Compound & Symmetry & Case & Functional & Remark & Result \\
\hline
Zn3Sn3Se4Te2 & C2/m & - & SevenNet-0 (machine-learned potential) & - & E_form -0.29 eV/atom \\
CrN₆NbW₄ & No. 187 & ferromagnetic (101̄0) sheets with alternating magnetization & HSE06 & - & density of states within about 0.4 eV of the Fermi energy 0.298 states/eV per atom; maximum atom-resolved spin moment 3.213 Bohr magnetons \\
Cd₅Mg₃S₈ & No. 160 & - & r²SCAN & - & cell volume per atom 24.4 Å3/atom \\
CFN & I4mm & - & r²SCAN+D3(BJ) & doubtful: two programs disagree under rVV10 & cell volume per atom 15.9 Å3/atom \\
PbPt₁₀Sn & No. 47 & - & PBEsol & - & cell volume per atom 16.0 Å3/atom \\
TiSnNbS6 & P-31c & - & LDA & doubtful: it includes the strain energy of another functional's geometry & E_form -0.98 eV/atom \\
MnPt₇Si₂ & No. 139 & uniaxial strain ∥ [001]: -3% & WC & - & net magnetization 0.43 μB/atom \\
CrCsSe₂ & No. 166 & - & LDA & - & net magnetization 0.75 μB/atom \\
Sb₂Se₂Te & No. 160 & - & rev-vdW-DF2 & doubtful & harmonic average of the effective mass of holes over crystal directions 0.162 m₀ \\
Ag₂Si₃ & No. 164 & using the Pt₂Si₃ cell parameters & SCAN & - & density of states within about 0.2 eV of the Fermi energy 0.373 states/eV per atom \\
AsLa₄Se₃ & No. 166 & - & PET-OMat-S (machine-learned potential) & - & cell volume per atom 28.8 Å3/atom \\
CrRu3 & Imm2 & - & PBEsol & - & cell volume per atom 12.9 Å3/atom \\
Mo₂Se₈TaV & No. 156 & uniaxial strain ∥ [112̄0]: -1.5% & PBEsol+SOC & - & net magnetization 0.08 μB/atom \\
Au₃Bi₄La₃ & No. 220 & 1 GPa & HSE06 & - & theoretical smallest valence-to-conduction band gap at the same k-point 0.815 eV \\
As₂MoNi₉ & No. 123 & - & r²SCAN & - & E_form -0.07 eV/atom \\
Sc7Ni2Te2 & Imm2 & - & SevenNet-l3i5 (machine-learned potential) & - & cell volume per atom 21.5 Å3/atom \\